crystal  symmetry  method  avg. NN distance at the Cu site (14 neighbors) [Å]
Cu2CoNi  P2/m  GGA-PBE  2.631